Calculated properties

formula  system  functional  remark  energy of the transition state relative to the gas-phase reactant [eV]
SiH2I2* scission to SiHI2* + H* on Si-terminated PtSi (011) (axis convention b < a < c) precovered by 10.1 F nm⁻²  in-plane cell area 1.58 nm²  optB88-vdW//rev-vdW-DF2  the same calculation in rev-vdW-DF2 missed its lab check on clean surfaces' barriers; the layer has a lower arrangement that the search missed; the surface itself rearranges; counts from the reactant's rearranged layer; the top may be too high, as its layer is in a higher form than the reactant's; may include a further rebuilding of the surface; any barrier to entering the layer is left out  -0.24
SiH2I2(ads) → SiHI2(ads) + H(ads) on Si-terminated TaSi2(10-12), CH3-precovered at 7.9 nm⁻²  in-plane cell area 1.53 nm²  optB88-vdW//rev-vdW-DF2  the same calculation in rev-vdW-DF2 missed its lab check on clean surfaces' barriers; the layer has a lower arrangement that the search missed; the surface itself rearranges; the saddle is mainly another motion than the bond's breaking  0.17
surface reaction Rh(MeNC(Me)NMe)(CO)2(a) → Rh(CH3NC(CH3)NCH2)(CO)2(a) + H(a) on Rh(111) with a preadsorbed C2H5 density of 5.1 nm⁻²  1.57 nm² cell, Me-amd: N,N'-dimethylacetamidinate  r2SCAN+rVV10//rev-vdW-DF2  the same calculation in rev-vdW-DF2 missed its lab check on clean surfaces' barriers; any barrier to entering the layer is left out; the slab's lower magnetic state isn't used  -1.18
AlH3–N(CH3)3 bond cleavage in adsorbed AlH3(N(CH3)3) on Ir(111) precovered by 6.8 Cl/nm², giving AlH3* + N(CH3)3*  in-plane cell area 1.03 nm²  optB88-vdW//rev-vdW-DF2  the same calculation in rev-vdW-DF2 missed its lab check on clean surfaces' barriers; only an estimate, as no saddle converged  -2.70